Simulation summary

Q: What does HSE06 give for ordered AuCd0.5Zn0.5 [P4/mmm] (P4/mmm starting geometry)?
A: The computed bandgap energy is 0.00 eV.